1. hexagonal Ca<sub>3</sub>Sn<sub>2</sub>S<sub>7</sub> (P6<sub>3</sub>, #173): r2SCAN+rVV10 mean Bader charge (Ca) 1.55 e, mean Bader charge (Sn) 1.66 e, mean Bader charge (S) -1.14 e
2. orthorhombic Cs<sub>2</sub>Li<sub>3</sub>AlO<sub>4</sub> (Ibam, #72): DFT (r2SCAN) mean Bader charge (Cs) 0.80 e, mean Bader charge (Li) 0.88 e, mean Bader charge (Al) 2.52 e, mean Bader charge (O) -1.69 e